DFT results

## Ba1 O6 Rh1 Sc1 in #149
BLYP results
density of states within about 0.2 eV of the Fermi level: 0.628 states/eV per atom
spin polarisation near the Fermi level: 69.76 %
largest spin moment on one atom: 0.909 μB

## Al8 Ir1 Rh5 in #10
OFR2 results
density of states within about 0.4 eV of the Fermi level: 0.423 states/eV per atom